Relaxed structures from a DFT study of the reaction Si-Si + HCl → Si-Cl + H-Si of one molecule with one Si-Si bond in silicon-rich hydrogenated amorphous silicon nitride (SiN:H) with 13% H (modelled as Si52N56H16)

They can include metastable forms, forms that only their symmetry keeps from distorting, and reference structures, such as a clean host or a free molecule. Many lattices were held, and may come from another functional. Learned potentials proposed many of the starting structures, and made any amorphous part.

A cell of the film after the reaction (1 Cl, 17 H, 56 N and 52 Si atoms), relaxed in r2SCAN+rVV10:
126
Lattice="11.4863 -0.1544 0.0192 -0.1547 11.3908 0.1011 0.0189 0.1016 11.1727" pbc="T T T"
N 4.805 5.607 0.207
Si 7.432 6.87 0.188
Cl 4.192 11.098 0.298
Si 5.073 3.906 0.478
Si 2.137 3.265 0.584
H 7.746 5.515 0.671
N 8.942 10.46 0.791
Si 0.874 10.07 0.933
N 1.544 1.67 0.962
N -0.036 6.71 1.054
Si 4.764 7.143 1.073
Si 9.438 8.899 1.271
N 7.913 1.477 1.501
N 6.425 7.513 1.454
H 4.42 8.883 1.528
H 5.19 1.303 1.593
Si 10.444 5.238 1.723
N 11.094 9.042 1.706
Si 4.813 10.175 2.047
Si 7.933 11.202 1.986
N 2.044 3.971 2.116
N 4.816 3.733 2.188
N 6.509 10.219 2.212
Si 0.373 7.792 2.34
N 1.78 10.685 2.33
H 7.656 3.818 2.369
Si 1.876 0.988 2.595
H 8.249 5.426 2.59
N 8.684 8.428 2.738
Si 6.981 8.595 2.704
Si 4.897 2.088 2.78
N 2.016 8.063 2.761
Si 7.838 2.456 2.895
Si 0.522 4.195 2.914
Si 3.467 4.611 2.881
N 9.186 5.72 2.853
Si 3.392 6.944 2.875
H 8.625 11.158 3.283
N 3.375 1.486 3.494
Si 2.299 9.624 3.57
N 4.04 9.961 3.637
N 6.361 2.01 3.699
Si 9.364 7.179 3.753
N 11.081 7.219 3.806
N 0.623 1.08 3.911
N 9.219 2.281 3.912
Si 10.985 2.314 4.071
N 6.432 8.439 4.326
N 1.138 4.953 4.372
N 4.046 7.307 4.438
Si 4.817 8.849 4.715
H 8.972 2.667 4.829
H 6.664 5.873 4.767
Si 2.666 4.104 4.937
Si 0.43 6.411 4.926
N 1.422 9.909 5.104
Si 3.237 1.854 5.257
Si 0.934 0.1 5.358
Si 6.408 2.155 5.388
Si 7.014 7.172 5.404
N 8.715 7.358 5.357
N 1.654 7.281 5.704
N 11.008 2.828 5.753
H 6.899 3.509 5.757
H 7.391 1.159 5.878
Si 3.307 6.726 5.869
N 4.836 1.757 5.956
N 10.716 5.87 6.112
N 3.204 5.046 6.242
N 2.201 0.889 6.303
Si 1.158 8.725 6.418
N 4.676 9.194 6.407
N 11.017 -0.042 6.47
Si 11.278 4.34 6.685
Si 9.847 7.264 6.683
H 5.102 10.065 6.726
Si 10.823 1.615 6.945
N 10.931 8.604 6.865
N 6.432 7.158 7.063
Si 4.764 7.695 7.307
Si 1.942 5.129 7.447
H 7.773 -0.02 7.656
Si 5.023 1.442 7.653
H 8.46 4.342 7.828
H 10.418 4.191 7.861
Si 10.805 10.063 7.854
Si 2.07 1.322 8.03
N 1.943 8.725 8.022
H 5.002 11.386 8.027
N 9.536 1.909 8.066
N 0.57 2.16 8.096
N 6.505 2.203 8.186
N 7.632 4.761 8.247
N 9.038 7.244 8.234
N 3.609 2.084 8.349
Si 7.484 6.491 8.309
Si 7.959 1.243 8.387
Si 2.352 7.098 8.608
N 2.194 4.245 8.897
N 4.993 4.55 8.921
N 4.107 7.254 8.888
Si 6.489 3.734 9.011
Si 1.282 9.925 9.126
N 9.613 9.952 9.206
Si 10.819 2.252 9.281
Si 3.649 3.512 9.276
N 1.909 0.19 9.386
Si 9.676 8.166 9.618
Si 5.071 6.119 9.738
N 6.681 6.79 9.794
N 1.288 6.463 9.902
N 8.132 0.978 10.075
N 11.037 3.76 10.056
Si 1.123 4.706 10.154
H 9.05 5.273 10.228
N 10.833 0.951 10.4
Si 9.314 11.247 10.439
Si 0.271 7.606 10.65
N 1.204 9.118 10.707
N 6.537 3.358 10.779
Si 0.962 0.678 10.872
N 3.698 3.235 10.974
Si 9.623 4.165 11.024
N 8.84 7.972 11.135
H 4.222 8.052 11.135
Si 7.93 2.358 11.153

A cell of the film with the gas or its products, at a minimum along the reaction's path (1 Cl, 17 H, 56 N and 52 Si atoms), relaxed in r2SCAN+rVV10:
126
Lattice="11.4863 -0.1544 0.0192 -0.1547 11.3908 0.1011 0.0189 0.1016 11.1727" pbc="T T T"
N 4.75 5.658 0.214
Si 7.383 6.89 0.181
Si 5.001 3.937 0.434
Si 2.047 3.283 0.552
Cl 4.815 0.961 0.747
H 7.677 5.539 0.686
N 8.913 10.444 0.748
N 1.491 1.668 0.93
Si 0.844 10.063 0.914
N 11.388 6.552 1.046
Si 4.729 7.187 1.087
H 4.193 9.849 1.214
Si 9.408 8.891 1.256
N 7.85 1.447 1.447
N 6.378 7.554 1.444
Si 10.378 5.239 1.695
N 11.068 9.035 1.693
Si 7.941 11.186 1.963
N 4.728 3.627 2.113
N 1.96 3.977 2.089
H 7.855 3.8 2.295
Si 0.329 7.77 2.321
N 6.547 10.2 2.267
Si 4.858 10.507 2.348
N 1.78 10.669 2.3
Si 1.798 0.975 2.567
H 8.188 5.466 2.574
Si 4.821 1.953 2.704
N 8.659 8.416 2.728
Si 6.955 8.589 2.719
Si 7.851 2.443 2.835
Si 3.42 4.56 2.837
N 9.135 5.717 2.847
N 1.966 8.011 2.762
Si 0.446 4.205 2.895
Si 3.366 6.92 2.881
H 5.144 0.34 3.103
H 8.711 11.146 3.213
N 3.257 1.519 3.449
N 6.33 2.104 3.593
Si 2.253 9.576 3.55
Si 9.328 7.176 3.747
N 3.976 9.751 3.681
N 11.04 7.212 3.791
N 0.561 1.067 3.884
N 9.19 2.093 3.857
Si 10.918 2.309 4.056
N 1.082 4.951 4.348
N 6.39 8.367 4.33
N 4.03 7.157 4.459
H 8.874 1.456 4.594
Si 4.768 8.707 4.744
H 6.673 5.809 4.786
Si 2.594 4.092 4.904
Si 0.39 6.412 4.911
N 1.36 9.896 5.074
Si 3.156 1.861 5.213
Si 0.882 0.089 5.326
Si 6.321 2.285 5.291
Si 6.99 7.12 5.407
N 8.68 7.36 5.352
N 10.973 2.816 5.731
H 6.704 3.66 5.678
N 1.622 7.274 5.69
H 7.347 1.341 5.812
N 4.778 1.784 5.872
Si 3.257 6.662 5.894
N 10.672 5.875 6.091
N 3.119 4.989 6.245
N 2.151 0.878 6.276
N 10.959 -0.047 6.436
Si 1.119 8.72 6.397
N 4.619 9.12 6.418
Si 11.198 4.333 6.653
Si 9.809 7.263 6.673
H 5.039 10.004 6.705
Si 10.784 1.609 6.922
N 10.893 8.6 6.853
N 6.394 7.122 7.062
Si 4.724 7.645 7.321
Si 1.846 5.118 7.424
H 7.707 0.014 7.569
Si 4.974 1.473 7.577
H 5.095 0.022 7.835
H 10.327 4.18 7.819
H 8.402 4.328 7.788
Si 10.761 10.064 7.83
Si 2.033 1.319 8.007
N 9.491 1.901 8.036
N 1.897 8.723 8.004
N 0.523 2.138 8.08
N 6.448 2.223 8.142
N 7.594 4.757 8.235
N 9.001 7.238 8.224
Si 7.904 1.256 8.336
N 3.566 2.112 8.3
Si 7.451 6.481 8.306
Si 2.3 7.094 8.589
N 2.097 4.237 8.861
N 4.939 4.581 8.899
N 4.051 7.268 8.907
Si 6.43 3.747 8.982
Si 1.247 9.928 9.106
Si 3.576 3.552 9.218
N 9.562 9.949 9.169
Si 10.764 2.243 9.254
N 1.898 0.187 9.379
Si 9.632 8.169 9.599
Si 5.026 6.137 9.736
N 6.64 6.792 9.786
N 1.225 6.462 9.875
N 8.069 0.969 10.023
N 10.952 3.765 10.009
Si 1.036 4.707 10.123
H 8.966 5.278 10.228
N 10.784 0.941 10.37
Si 9.261 11.242 10.398
Si 0.221 7.611 10.629
N 6.481 3.389 10.743
N 1.17 9.115 10.685
Si 0.914 0.672 10.848
N 3.592 3.353 10.911
Si 9.55 4.158 10.995
Si 7.864 2.348 11.111
N 8.802 7.968 11.12
H 4.186 8.192 11.229

A cell of the film after the reaction (1 Cl, 17 H, 56 N and 52 Si atoms), relaxed in r2SCAN+rVV10:
126
Lattice="11.4863 -0.1544 0.0192 -0.1547 11.3908 0.1011 0.0189 0.1016 11.1727" pbc="T T T"
H 4.322 8.081 0.102
N 4.747 5.625 0.183
Si 7.443 6.803 0.169
Si 5.003 3.925 0.425
Si 2.057 3.285 0.548
H 7.775 5.425 0.583
N 8.913 10.462 0.769
N 1.478 1.682 0.935
Si 0.821 10.077 0.918
Cl 4.822 0.91 1.026
N -0.062 6.71 1.036
H 3.895 9.949 0.998
Si 4.796 7.114 1.119
Si 9.39 8.899 1.266
N 7.916 1.5 1.458
N 6.482 7.366 1.484
Si 10.39 5.253 1.693
N 11.052 9.037 1.687
Si 7.898 11.211 1.951
N 4.723 3.691 2.134
N 1.963 3.973 2.088
N 6.495 10.2 2.137
Si 4.786 10.027 2.154
Si 0.341 7.794 2.323
H 4.928 8.541 2.305
N 1.719 10.699 2.315
H 7.504 3.832 2.412
H 8.188 5.478 2.539
Si 1.775 0.995 2.574
N 1.987 8.074 2.748
N 8.64 8.448 2.739
Si 6.914 8.574 2.679
Si 4.745 2.074 2.753
N 9.131 5.736 2.82
Si 7.751 2.451 2.854
Si 0.445 4.197 2.896
Si 3.384 4.597 2.858
Si 3.348 6.926 2.865
H 8.572 11.192 3.259
N 3.262 1.502 3.486
N 6.239 1.887 3.57
Si 2.243 9.645 3.569
Si 9.318 7.194 3.733
N 3.955 10.006 3.724
N 11.04 7.219 3.784
N 0.523 1.079 3.889
N 9.112 2.31 3.906
Si 10.889 2.317 4.053
N 6.393 8.47 4.338
N 1.076 4.95 4.353
N 4.012 7.294 4.421
Si 4.762 8.845 4.727
H 8.887 2.817 4.768
H 6.621 5.894 4.767
Si 2.597 4.103 4.923
Si 0.384 6.418 4.907
N 1.338 9.913 5.087
Si 3.147 1.858 5.249
Si 0.848 0.099 5.338
Si 6.331 1.968 5.273
N 8.676 7.366 5.344
Si 6.974 7.198 5.397
H 6.949 3.277 5.624
N 10.935 2.835 5.731
N 1.612 7.288 5.685
H 7.216 0.887 5.762
N 4.757 1.74 5.908
Si 3.269 6.727 5.854
N 10.669 5.88 6.091
N 3.149 5.048 6.218
N 2.121 0.884 6.283
Si 1.107 8.73 6.402
N 4.615 9.188 6.418
N 10.937 -0.039 6.452
Si 11.221 4.347 6.659
Si 9.802 7.27 6.668
H 5.031 10.065 6.732
Si 10.757 1.62 6.923
N 10.885 8.607 6.861
N 6.393 7.172 7.06
Si 4.723 7.694 7.307
Si 1.881 5.149 7.415
H 7.727 -0.013 7.63
Si 4.967 1.456 7.611
H 10.367 4.2 7.84
H 8.407 4.336 7.783
Si 10.752 10.07 7.841
H 5.098 0.01 7.897
Si 2.014 1.327 8.01
N 9.477 1.921 8.046
N 1.896 8.737 8.005
N 0.51 2.154 8.071
N 6.452 2.207 8.142
N 7.58 4.761 8.2
N 8.999 7.243 8.221
N 3.554 2.106 8.303
Si 7.445 6.492 8.291
Si 7.904 1.248 8.363
Si 2.311 7.112 8.591
N 2.12 4.254 8.853
N 4.939 4.57 8.886
N 4.064 7.281 8.896
Si 6.432 3.744 8.966
Si 1.241 9.938 9.11
Si 3.583 3.542 9.224
N 9.562 9.952 9.189
Si 10.764 2.256 9.257
N 1.885 0.2 9.383
Si 9.638 8.167 9.604
Si 5.033 6.135 9.721
N 6.653 6.773 9.785
N 1.24 6.474 9.874
N 10.985 3.762 10.026
N 8.075 0.982 10.051
Si 1.062 4.719 10.118
H 9.061 5.311 10.137
N 10.781 0.953 10.37
Si 9.264 11.249 10.416
Si 0.233 7.617 10.635
N 6.477 3.372 10.736
N 1.171 9.128 10.691
Si 0.906 0.683 10.851
N 3.609 3.297 10.918
Si 9.57 4.202 10.972
Si 7.887 2.382 11.111
N 8.811 7.959 11.126

A cell of the film after the reaction (1 Cl, 17 H, 56 N and 52 Si atoms), relaxed in r2SCAN+rVV10:
126
Lattice="10.9977 -0.0205 -0.093 -0.0211 11.4647 -0.0557 -0.0921 -0.0551 11.6884" pbc="T T T"
N 7.173 10.85 -0.09
Si 2.27 4.442 0.221
N 2.925 8.358 0.223
N 1.236 1.051 0.311
Si 5.258 3.724 0.287
Si 8.817 11.177 0.33
H 1.109 5.373 0.483
Si 5.798 11.412 0.797
N 8.885 1.382 0.906
Si 7.468 5.669 0.883
Si 4.51 8.541 0.914
H 4.542 2.667 1.031
Si 7.822 2.772 0.979
Si 8.683 8.303 0.982
N 8.679 4.305 1.08
Si 1.46 8.196 1.145
N 0.884 9.858 1.158
N 5.82 5.111 1.28
N 9.216 9.884 1.569
N 4.856 10.139 1.573
N 3.185 4.63 1.716
Si 1.114 1.51 1.97
N 8.002 6.987 1.984
N 0.803 3.266 2.097
Si 10.173 4.098 2.132
Si 4.514 5.714 2.219
N 4.308 7.463 2.291
Si 10.735 10.225 2.309
N 6.902 2.612 2.507
N 10.881 0.474 2.553
Si 9.432 1.315 2.556
Si 6.615 0.932 2.847
N 10.286 5.657 2.841
N 1.583 7.667 2.776
Si 2.235 3.859 2.972
Si 4.263 10.884 3.048
N 9.519 2.915 3.179
N 8.221 0.473 3.375
Si 8.695 6.237 3.401
Si 3.142 8.056 3.518
Si 2.737 1.097 3.592
H 10.926 9.514 3.581
Si 0.7 6.411 3.668
Si 7.934 3.275 3.77
N 7.576 4.946 3.904
N 4.648 5.431 3.902
N 1.819 5.151 3.956
N 3.523 9.639 3.988
N 5.518 0.302 4.059
N 3.096 2.754 4.072
H 6.707 8.251 4.492
Si 6.069 5.106 4.801
Si 3.198 5.651 4.822
N 8.989 7.16 4.857
Si 8.455 0.749 5.038
N 2.308 0.308 5.123
N 2.945 7.293 5.072
N 7.932 2.4 5.271
H 9.868 0.599 5.4
N 5.562 3.603 5.523
Si 3.096 10.305 5.542
Si 3.854 3.189 5.627
Si 10.545 6.561 5.553
Si 7.448 7.575 5.585
N 7.446 10.992 5.659
Si 5.856 0.056 5.773
H 9.536 9.621 5.753
H 10.219 5.163 5.968
H -0.005 10.696 5.983
H 0.72 2.161 6.148
N 6.5 6.219 6.07
N 3.27 4.719 6.196
Si 6.769 2.833 6.449
N 4.566 10.59 6.42
Si 1.853 1.281 6.503
Si 2.222 7.664 6.592
N 2.089 9.366 6.605
Si 8.444 10.047 6.617
N 6.109 1.362 6.916
N 3.295 2.151 6.912
N 0.567 7.193 6.934
N 7.639 8.568 6.97
Si 0.669 10.26 7.192
N 7.123 3.977 7.715
Si 3.942 5.308 7.655
Si 6.277 5.533 7.67
N 1.459 0.221 7.826
N 3.257 6.914 7.774
N 8.839 11.077 7.964
H 8.161 0.337 8.175
H 8.027 3.96 8.188
Si 4.597 10.481 8.196
N 10.663 9.378 8.255
Si -0.041 7.699 8.483
Si 6.914 8.334 8.48
Si 5.654 1.103 8.563
Si 3.717 2.429 8.606
H 9.663 7.009 8.582
N 5.239 8.89 8.631
N 3.527 4.113 8.865
N 6.837 6.662 8.932
Si 3.991 7.745 9.094
Si 2.522 11.382 9.099
Si 9.385 10.1 9.258
H 6.837 1.233 9.45
N 7.93 9.107 9.641
N 2.768 1.548 9.761
N 0.956 7.584 9.915
H 0.337 2.484 10.023
Cl 10.552 5.008 10.114
N 4.509 6.351 10.107
N 1.777 10.333 10.248
Si 2.296 8.662 10.298
Si 3.807 4.817 10.411
H 6.89 2.93 10.45
Si 6.151 6.613 10.614
H 8.983 7.255 10.68
Si 1.556 2.233 10.832
N 9.939 10.802 10.758
Si 7.143 9.131 11.212
Si 0.145 6.847 11.271
N 6.598 2.876 11.42
N 5.703 8.198 11.413
Si 0.645 10.854 11.446
N 9.573 7.38 11.508
H 4.84 0.601 11.586

A cell of the film with the gas or its products, at a minimum along the reaction's path (1 Cl, 17 H, 56 N and 52 Si atoms), relaxed in r2SCAN+rVV10:
126
Lattice="11.2671 -0.0066 -0.0688 -0.0067 11.2445 -0.048 -0.0685 -0.0476 11.0235" pbc="T T T"
Si 9.153 6.729 0.129
H 5.37 8.709 0.251
H 9.499 1.21 0.527
Si 1.999 0.155 0.561
H 0.547 0.405 0.569
N 2.776 1.666 0.599
N 4.826 5.919 0.581
Si 2.296 7.418 0.62
Si 3.478 4.793 0.742
N 7.693 5.999 0.7
Si 0.137 8.43 0.784
Si 8.089 1.109 0.915
H 10.186 10.845 1.137
Cl 9.661 3.814 1.308
N 7.33 2.587 1.37
N 2.239 5.829 1.397
N 10.035 7.554 1.45
N 5.02 0.736 1.496
H 10.971 3.882 1.611
N 3.536 8.202 1.713
N 4.064 3.611 1.93
Si 4.744 7.004 1.935
Si 3.775 1.89 2.004
N 2.296 10.569 2.004
H 0.765 3.746 2.15
N 10.4 10.822 2.137
N 7.71 0.145 2.27
Si 0.645 9.984 2.334
Si 7.264 5.979 2.372
N 6.303 7.428 2.382
Si 6.056 0.262 2.751
Si 3.55 9.571 2.804
N 6.535 4.535 3.025
Si 7.265 2.939 3.102
Si 2.491 5.97 3.11
N 5.363 9.973 3.144
Si 8.984 10.691 3.072
Si 9.403 7.686 3.177
Si 4.845 4.458 3.29
N 4.196 6.044 3.284
N 8.333 9.083 3.344
N 8.589 6.182 3.356
Si 6.59 8.71 3.467
Si 0.582 3.853 3.643
H 0.621 9.306 3.611
N 3.3 1.517 3.72
N 6.11 1.731 3.751
N 2.099 4.514 3.91
H 1.12 11.207 3.941
N 1.652 7.151 3.996
N 8.736 3.153 4.141
N 0.235 2.305 4.234
N 10.825 5.037 4.225
Si 1.664 1.244 4.409
Si 9.104 4.893 4.403
N 9.361 0.341 4.551
N 10.369 7.701 4.638
Si 4.744 2.014 4.763
N 4.541 3.732 4.835
Si 2.326 8.564 4.816
Si 9.9 1.946 4.915
Si 0.296 6.498 4.879
H 5.646 7.273 5
N 6.306 8.05 4.998
Si 2.961 4.28 5.377
N 1.039 9.452 5.748
H 8.626 5.24 5.757
Si 8.984 10.538 5.831
Si 10.568 8.861 5.93
N 7.214 10.469 6.025
N 1.798 1.095 6.111
N 3.334 7.835 6.107
H 7.624 1.734 6.248
N 5.07 1.325 6.354
Si 6.389 8.982 6.417
N 0.898 6.47 6.484
Si 2.664 6.285 6.598
H 10.403 4.48 6.66
Si 1.63 10.751 6.749
Si 6.692 0.734 6.813
N 10.208 1.934 6.776
Si 2.138 2.684 6.782
H 7.99 7.39 6.944
Si 4.139 8.906 7.219
N 7.379 8.037 7.447
N 3.167 10.335 7.44
Si 10.157 0.271 7.533
Si 4.21 2.264 7.555
Si 10.684 3.409 7.616
N 10.311 8.211 7.605
H 7.442 3.415 7.931
N 1.154 3.419 8.018
Si 0.361 7.122 8.004
N 0.444 10.871 8.019
H 5.073 3.344 8.084
N 2.92 5.908 8.284
H 5.766 5.921 8.571
N 1.534 8.22 8.625
N 4.248 8.245 8.832
N 9.122 10.717 8.757
N 3.317 1.482 8.863
Si 7.805 0.591 9.032
Si 1.821 4.736 8.976
Si 3.402 11.034 8.989
Si 8.204 2.93 9.125
N 9.78 3.709 9.083
N 0.392 5.786 9.143
Si 7.122 7.737 9.086
Si 9.611 9.024 9.095
N 6.475 6.143 9.271
Si 2.87 7.367 9.314
Si 0.935 9.702 9.262
N 4.894 10.706 9.734
N 8.619 7.867 9.919
Si 5.396 9.043 9.855
Si 10.489 4.987 10.1
N 2.207 10.472 10.098
N 10.915 9.212 10.23
Si 3.457 2.434 10.278
N 2.846 4.046 10.272
N 5.186 2.3 10.447
N 7.16 0.346 10.64
Si 6.246 5.452 10.807
Si 5.492 0.646 10.869
Si 6.596 3.227 10.896
H 0.274 4.33 10.975

A cell of the film with the gas or its products, at a minimum along the reaction's path (1 Cl, 17 H, 56 N and 52 Si atoms), relaxed in r2SCAN+rVV10:
126
Lattice="11.2671 -0.0066 -0.0688 -0.0067 11.2445 -0.048 -0.0685 -0.0476 11.0235" pbc="T T T"
Si 8.992 7.044 0.238
H 5.332 8.703 0.295
H 9.564 1.223 0.545
Si 2.016 0.158 0.58
H 0.57 0.435 0.616
N 2.829 1.65 0.596
N 4.834 5.923 0.618
Si 2.28 7.386 0.656
Si 3.504 4.778 0.763
N 7.646 6.136 0.753
Si 0.142 8.452 0.83
Si 8.148 1.117 0.924
Cl 9.858 4.225 0.898
H 10.212 10.816 1.164
N 7.451 2.628 1.369
N 2.233 5.791 1.409
N 5.064 0.744 1.509
N 9.997 7.67 1.528
N 3.509 8.182 1.759
N 4.095 3.595 1.941
Si 3.803 1.878 2.016
Si 4.722 6.994 1.983
N 2.318 10.576 2.027
H 0.545 3.673 2.109
N 10.412 10.806 2.167
N 7.733 0.14 2.268
Si 7.245 6.004 2.427
Si 0.672 9.994 2.375
N 6.263 7.433 2.466
Si 6.083 0.261 2.766
Si 3.548 9.563 2.838
N 6.545 4.533 3.036
Si 7.301 2.944 3.087
Si 2.463 5.917 3.133
Si 8.986 10.669 3.085
N 5.362 9.986 3.18
Si 4.852 4.443 3.308
N 4.171 6.015 3.312
Si 9.392 7.693 3.259
N 8.598 6.171 3.379
N 8.312 9.08 3.411
Si 6.566 8.718 3.531
Si 0.541 3.804 3.556
H 0.646 9.266 3.63
N 3.327 1.495 3.727
N 6.141 1.739 3.752
N 2.076 4.443 3.884
H 1.153 11.165 3.969
N 8.796 3.128 4.065
N 1.637 7.085 4.067
N 0.265 2.258 4.24
N 10.831 4.994 4.259
Si 1.689 1.219 4.418
Si 9.12 4.86 4.404
N 9.366 0.298 4.564
N 10.354 7.659 4.715
Si 4.766 2.007 4.763
N 4.541 3.721 4.847
Si 9.944 1.897 4.879
Si 2.305 8.52 4.855
Si 0.273 6.44 4.951
H 5.601 7.273 5.04
N 6.271 8.04 5.049
Si 2.934 4.243 5.356
H 8.592 5.159 5.753
N 1.023 9.405 5.794
Si 8.982 10.496 5.845
Si 10.56 8.806 6.015
N 7.207 10.448 6.028
N 1.827 1.048 6.119
N 3.303 7.796 6.155
N 5.087 1.306 6.349
H 7.644 1.71 6.262
Si 6.364 8.979 6.458
H 10.414 4.441 6.637
Si 2.619 6.242 6.634
N 0.842 6.417 6.582
N 10.242 1.881 6.716
Si 6.698 0.712 6.809
Si 2.174 2.64 6.765
Si 1.628 10.716 6.768
H 7.998 7.419 7.019
Si 4.111 8.871 7.259
Si 10.166 0.253 7.518
Si 10.728 3.336 7.535
N 7.369 8.067 7.493
N 3.153 10.305 7.479
Si 4.238 2.248 7.553
N 10.271 8.161 7.712
H 7.46 3.471 7.909
N 1.191 3.384 7.985
N 0.44 10.839 8.033
H 5.103 3.33 8.075
Si 0.305 7.029 8.137
N 2.9 5.875 8.314
H 5.917 5.886 8.551
N 1.478 8.149 8.716
N 9.141 10.774 8.764
N 3.364 1.48 8.877
N 4.196 8.232 8.879
Si 7.786 0.598 9.025
N 9.824 3.536 9.003
Si 1.874 4.652 9.013
Si 3.401 11.033 9.014
Si 8.194 2.907 9.082
Si 7.062 7.822 9.128
Si 9.584 9.1 9.158
N 0.414 5.636 9.334
N 6.526 6.184 9.312
Si 0.925 9.678 9.292
Si 2.848 7.319 9.36
N 4.887 10.712 9.775
Si 5.329 9.043 9.899
Si 10.764 4.411 10.136
N 8.465 8.155 10.052
N 2.197 10.47 10.113
Si 3.539 2.421 10.293
N 2.961 4.03 10.272
N 10.902 9.241 10.284
H 9.787 6.163 10.392
N 5.263 2.304 10.462
H 0.644 3.562 10.583
N 7.202 0.348 10.656
Si 6.262 5.491 10.842
Si 5.537 0.646 10.889
Si 6.672 3.253 10.907

A cell of the film after the reaction (1 Cl, 17 H, 56 N and 52 Si atoms), relaxed in r2SCAN+rVV10:
126
Lattice="11.2671 -0.0066 -0.0688 -0.0067 11.2445 -0.048 -0.0685 -0.0476 11.0235" pbc="T T T"
H 5.365 8.627 0.265
H 9.61 1.232 0.547
Si 2.032 0.147 0.569
H 0.583 0.422 0.595
N 2.848 1.638 0.582
N 4.818 5.913 0.615
Si 2.257 7.364 0.646
Si 8.477 7.749 0.553
Cl 9.914 4.868 0.732
Si 3.501 4.764 0.752
N 7.581 6.274 0.779
Si 0.102 8.434 0.817
Si 8.192 1.129 0.929
H 7.66 8.916 0.935
H 10.216 10.831 1.186
N 7.534 2.659 1.371
N 2.217 5.766 1.391
N 5.091 0.748 1.494
N 9.916 7.808 1.567
N 3.49 8.171 1.748
N 4.099 3.579 1.925
Si 3.816 1.864 2.006
Si 4.697 6.981 1.987
N 2.323 10.572 2.019
H 0.3 3.681 2.11
N 10.422 10.813 2.188
N 7.755 0.15 2.267
Si 0.677 9.979 2.352
Si 7.217 6.016 2.457
N 6.211 7.422 2.54
Si 6.099 0.263 2.755
Si 3.546 9.556 2.825
N 6.544 4.526 3.035
Si 7.324 2.947 3.089
Si 2.439 5.885 3.113
Si 8.989 10.669 3.102
N 5.359 9.997 3.172
Si 4.848 4.427 3.293
N 4.142 5.984 3.303
Si 9.382 7.717 3.307
N 8.589 6.182 3.396
N 8.29 9.094 3.488
Si 0.477 3.792 3.554
Si 6.539 8.73 3.56
H 0.671 9.24 3.602
N 3.338 1.477 3.716
N 6.155 1.741 3.739
N 2.038 4.4 3.838
H 1.163 11.156 3.964
N 8.803 3.133 4.084
N 1.64 7.063 4.06
N 0.265 2.243 4.251
N 10.815 4.993 4.293
Si 1.697 1.208 4.414
Si 9.105 4.869 4.428
N 9.359 0.298 4.578
N 10.369 7.659 4.728
Si 4.776 1.993 4.75
N 4.529 3.704 4.827
Si 2.323 8.506 4.838
Si 9.948 1.886 4.892
Si 0.279 6.433 4.955
H 5.527 7.305 5.048
N 6.222 8.049 5.063
Si 2.915 4.218 5.316
H 8.57 5.163 5.776
N 1.054 9.4 5.782
Si 8.994 10.48 5.848
Si 10.596 8.816 6.005
N 1.85 1.032 6.116
N 3.323 7.784 6.142
N 7.223 10.429 6.058
N 5.106 1.295 6.337
H 7.66 1.695 6.259
Si 6.377 8.963 6.474
Si 2.643 6.226 6.606
N 0.871 6.4 6.573
N 10.26 1.859 6.72
H 10.414 4.423 6.654
Si 6.714 0.702 6.816
Si 2.197 2.623 6.758
Si 1.657 10.704 6.769
H 7.969 7.321 6.893
Si 4.132 8.85 7.26
N 7.403 7.983 7.424
Si 10.183 0.228 7.519
Si 4.261 2.233 7.546
Si 10.749 3.308 7.532
N 3.181 10.286 7.481
N 10.326 8.152 7.667
H 7.506 3.444 7.9
N 1.213 3.372 7.977
N 0.463 10.824 8.031
H 5.124 3.319 8.062
Si 0.341 7.015 8.118
N 2.933 5.867 8.29
H 5.758 5.861 8.608
N 1.507 8.137 8.711
N 9.146 10.712 8.749
N 3.414 1.451 8.878
N 4.238 8.207 8.876
Si 7.82 0.571 9.025
N 9.864 3.485 9.011
Si 1.912 4.649 8.983
Si 7.132 7.689 9.048
Si 3.448 11.002 9.02
Si 8.225 2.885 9.084
Si 9.631 9.027 9.096
N 0.432 5.624 9.309
N 6.474 6.114 9.289
Si 0.948 9.666 9.295
Si 2.878 7.309 9.357
N 4.942 10.674 9.778
N 8.631 7.875 9.878
Si 5.413 8.995 9.879
Si 10.828 4.38 10.092
N 2.229 10.45 10.111
Si 3.574 2.409 10.286
N 2.972 4.013 10.254
N 10.907 9.232 10.266
N 5.303 2.307 10.462
H 0.639 3.506 10.646
N 7.246 0.353 10.664
Si 5.576 0.638 10.879
Si 6.717 3.266 10.918
Si 6.273 5.51 10.869
